First-principles data

pristine W(110), surface W atom (bonded to 10 W, and to 5 C of the adsorbate; 0.3 Å above the adsorbate-free surface's top heavy atom) beside the adsorbed product of the step C5H5* → C5H4* + H* (earlier: Cp is adsorbed alone), 0.88 nm⁻² coverage by r2SCAN ΔSCF on r2SCAN+rVV10 geometries (remark: its lab check passed, but had no case like this; the product may have lower forms) -> core-level W 4f7/2 binding energy (from the Fermi level, calibrated to one measured line) 31.71 eV, core-level W 4f7/2 binding-energy shift (relative to the substrate's own line) 0.32 eV, initial-state part of the W 4f7/2 shift (relative to the substrate's own line) 0.38 eV, final-state (screening) part of the W 4f7/2 shift (relative to the substrate's own line) -0.06 eV